crystal & symmetry & theory & calculated least direct gap [eV] & calculated band gap with spin-orbit coupling [eV] & density [g/cm³] & energy above competing phases [meV/atom] \\
\hline
AgGaTeS & Cc, no. 9 & r²SCANh & 1.66 & 1.60 & 5.45 & 30 \\